Computed values

InGaZnO4 in the amorphous state, In atom (bonded to 5 O; 3.47 Å from the defect) at an O vacancy (charge 0; the missing O was bonded to 2 Ga and 1 Zn; nearest metals Ga at 1.1 Å, Zn at 2.1 Å, Ga at 2.8 Å, Ga at 3.0 Å and Ga at 3.2 Å) by r2SCAN meta-GGA (remark: such values missed their lab check, which had only other elements; a learned potential made the glass) -> ¹¹⁵In nuclear quadrupole coupling constant (C_Q) -143 MHz, EFG tensor asymmetry 0.50